DFT (r2SCAN) gives an O atom (bonded to 1 Ga and 2 Zn at 1.86 to 1.98 Å) in amorphous InGaZnO4 (cooled at 3 K/ps) (defect-free, quenched sample 7) (remark: such values missed their lab check; a learned potential made the glass) an electric quadrupole coupling constant C_Q of the O-17 nucleus of 4.49 MHz and an EFG asymmetry parameter η of 0.54.